First-principles data

| compound | symmetry | system | method | remark | result |
|---|---|---|---|---|---|
| Cs2PoAt6 | Fm-3m | - | HSE06 hybrid DFT | - | lattice constant a 12.32 Å; mass density 6.156 g/cm3; avg. NN distance r$_{NN}$ 3.374 Å; minimum distance between any two atoms 3.093 Å |
| titanite-type CaGe$_{2}$O$_{5}$ | C2/c, no. 15 | Zn$_{Ge}$ defect (6-fold site), substitution level 1/8 | r2SCAN+D3(BJ)-ATM | - | M$_{tot}$ per cell 2 Bohr magnetons; largest local magnetic moment (spin contribution) 0.680 Bohr magnetons |
| HgTlInPbBr4 | Cm | - | r2SCAN meta-GGA | - | transverse elastic wave velocity in the polycrystal 1.061 km s⁻¹; Debye temperature from elastic wave velocities 109.0 K |
| Ir3Rh15Al16Ga2 | C2/m | close pair | HSE06 hybrid DFT | doubtful: it includes the strain energy of another functional's geometry | energy of the pair relative to the two isolated defects 0.004 eV |
| Nb10Ga3Sn3 | P1 | neutral Ga vacancy (next to 2 Ga and 8 Nb), 32-atom cell, from the pure elements | r2SCAN meta-GGA | - | ΔE$_{f}$ 3.3 eV |
| Cu$_{2}$Sn$_{3}$ | - | (0001)-oriented film, thickness t ≈ 13 Å | r2SCAN meta-GGA | - | density of states within about 0.2 eV of the Fermi energy 0.479 states/eV per atom |
| Y$_{2}$SiMoO$_{8}$ | C2, no. 5 | Mo$_{Y}$ (q = 0) defect (site 1 of 2), 24 atoms/cell | r2SCAN meta-GGA | - | average displacement of first-nearest-neighbor atoms away from the defect site -0.038 Å; maximum atomic displacement in the host lattice 0.264 Å |
| ZnCd$_{4}$Se$_{4}$S | I$\bar{4}$, no. 82 | - | HSE06 hybrid DFT | - | mass density 5.303 g/cm3; avg. NN distance r$_{NN}$ 2.514 Å; lattice constant a 9.487 Å; cell length c 6.004 Å; Se–neighbour distance averaged over the 4 closest atoms 2.612 Å; S–neighbour distance averaged over the 4 closest atoms 2.553 Å |
| LiSr$_{2}$AgO$_{4}$ | P4/mmm, no. 123 | V$_{Sr}$ (q = 0) defect, 32 atoms/cell | DFT-LDA | doubtful: the moment doesn't fit the electron count, so bands are partly filled on this k-mesh | M$_{tot}$ per cell 1.765 Bohr magnetons; largest local magnetic moment (spin contribution) 0.076 Bohr magnetons |
| Hf$_{2}$Ir$_{2}$CoNiAl$_{2}$ | P$\bar{4}$m2, no. 115 | Ga$_{Al}$ defect, 25% Ga doping | DFT (PBEsol) | - | density of states within about 0.4 eV of the Fermi energy 0.531 states/eV per atom; spin polarization near the Fermi level 9.85 %; M$_{tot}$ per cell 2.153 Bohr magnetons; largest local magnetic moment (spin contribution) 1.026 Bohr magnetons |
| LiVTiSe4 | Cm | (010) surface, 6.9 Å film | HSE06 hybrid DFT | - | net magnetization 0.3 μB/atom |
| PuCl$_{3}$ | P6$_{3}$/m, no. 176 | Ca$_{Pu}$ defect, substitution level 1/6 | DFT (PBEsol) | - | M$_{tot}$ per cell 24 Bohr magnetons; largest local magnetic moment (spin contribution) 4.582 Bohr magnetons |
| trirutile-type NiSb$_{2}$O$_{6}$ | - | - | PET-OMat-S (machine-learned potential) | - | bulk elastic modulus 172 GPa |
| Au$_{10}$Zn$_{2}$Bi | P$\bar{1}$, no. 2 | Al$_{Zn}$ defect (site 1 of 2), substitution level 1/4 | DFT (PBEsol) | - | density of states within about 0.4 eV of the Fermi energy 0.332 states/eV per atom |
| Hg$_{2}$Ge$_{2}$PAs$_{3}$ | C2, no. 5 | - | HSE06 hybrid DFT | - | computed gap between the highest occupied and lowest unoccupied levels 0.039 eV |
| Fe$_{2}$Pd$_{6}$Au | Fmmm, no. 69 | - | MACE-MPA-0 (machine-learned potential) | - | Voigt–Reuss–Hill shear modulus 55.72 GPa; polycrystalline Young's modulus (Hill) 149.5 GPa; Poisson's ratio ν$_{H}$ in the Hill approximation 0.342; v$_{L}$ (polycrystal) 4.474 km s⁻¹; transverse elastic wave velocity in the polycrystal 2.194 km s⁻¹; Debye temperature from elastic wave velocities 296.8 K |
| BaSnO3 | C2/c | (010) surface, 10.4 Å film | rigid-ion Morse (force field) | - | surface energy σ 1.3 J/m^2 |
| TiPtAl$_{5}$ | P4/mmm, no. 123 | Si$_{Al}$ defect (12-fold site), substitution level 1/20 | mBEEF | - | density of states within about 0.4 eV of the Fermi energy 0.458 states/eV per atom |
| chalcopyrite AgAlTe$_{2}$ | - | Mo$_{Al}$ defect, substitution level 1/8 | r2SCAN+rVV10 | - | substitution energy 3.1 eV |
| LiMnPO$_{5}$ | P$\bar{1}$, no. 2 | V$_{Mn}$ (q = 0) defect (site 2 of 2), relative to the pure elements, supercell of 32 atoms | DFT (PBEsol) | - | ΔE$_{f}$ 8.0 eV |
| Sn$_{4}$BiAsP | P2$_{1}$/m, no. 11 | - | PBEsol+D3(BJ) | doubtful: it includes the strain energy of another functional's geometry | alloy formation enthalpy from the R$\bar{3}$m parent compounds Sn$_{4}$BiP$_{2}$ and Sn$_{4}$BiAs$_{2}$ 2.649 meV atom⁻¹ |
| Li$_{4}$SnPbS$_{4}$Se$_{2}$ | Cm, no. 8 | - | HSE06 hybrid DFT | - | computed energy gap 2.3 eV |
| (0 1 0)-oriented PuOsB$_{4}$ surface | Cmmm, no. 65 | film thickness 9.4 Å | DFT (PBEsol) | not the ground state | avg. NN distance r$_{NN}$ 1.989 Å; separation of the film's two opposite outermost atomic planes 8.398 Å; minimum distance between any two atoms 1.751 Å |
| MgO$_{8}$Cl$_{2}$ | P2$_{1}$/c, no. 14 | F$_{O}$ defect (site 4 of 4), substitution level 1/32 | HSE06 hybrid DFT | - | computed widest DOS gap near the Fermi level E$_{F}$ 4.691 eV; computed gap between the highest occupied and lowest unoccupied levels 2.588 eV; M$_{tot}$ per cell 1 Bohr magnetons; largest local magnetic moment (spin contribution) 0.227 Bohr magnetons |